Computed values

formula, case, theory, slab LUMO energy relative to vacuum after the reaction step (any gaseous product removed) [eV]
α-cristobalite SiO2(101) at a hydroxyl coverage of 4.9 nm⁻² (one OH per silanol Si), "reaction Si-O-H* + Sn(NMe2)4 → Si-O-Sn(NMe2)3* + HNMe2 (next cycle's ligand exchange; following O-H* + SiCl4 → O-SiCl3* + HCl and then O-SiCl3* + H2O → O-SiCl2(OH)* + HCl and then O-SiCl2(OH)* + H2O → O-SiCl(OH)2* + HCl and then O-SiCl(OH)2* + H2O → O-Si(OH)3* + HCl; the grafted Si is bonded to one O of the surface), 1.63 nm² cell", HSE06-D3(BJ)//r²SCAN+rVV10, -1.32